Simulation summary

compound & space group & system & functional & result \\
\hline
Cd$_{12}$Zn$_4$S$_4$AsSe$_{11}$ & No. 156 & - & PBEsol0 & calculated energy separation between the highest filled and lowest empty states 0.000 eV \\
TiS2 & I4/m & - & GGA-PBEsol & calculated energy separation between the highest filled and lowest empty states 0.028 eV \\
HfVF$_6$ & No. 225 & substitutional Cl impurity at the F site (Cl$_{\mathrm{F}}$), 16.7% Cl & GGA-PBEsol & calculated energy separation between the highest filled and lowest empty states 1.080 eV \\
stannite Cu$_2$CdSnTe$_4$ & - & substitutional Mo impurity at the Cu site (Mo$_{\mathrm{Cu}}$), 1 in 8 & r²SCAN & calculated energy separation between the highest filled and lowest empty states 0.000 eV \\
YScN2 & R3m & Si substituting for N (site 8 of 8), 1 in 24 & r²SCAN+D3(BJ)-ATM & calculated energy separation between the highest filled and lowest empty states 0.000 eV \\
Th3P4-type Th$_3$As$_4$ & - & substitutional Sn impurity at the As site (Sn$_{\mathrm{As}}$), 1 in 16 & HSE06 & calculated energy separation between the highest filled and lowest empty states 0.000 eV \\
In$_3$P$_2$Sb & No. 4 & substitutional Sn impurity at the Sb site (Sn$_{\mathrm{Sb}}$), 1 in 4 & HSE06 & calculated energy separation between the highest filled and lowest empty states 0.000 eV \\
CuN$_3$C$_3$H$_4$Cl & No. 2 & neutral C self-interstitial (C$_{\mathrm{i}}$), 24-atom cell & HSE06+D3(BJ) & calculated energy separation between the highest filled and lowest empty states 1.857 eV; cell spin magnetic moment 2 μB \\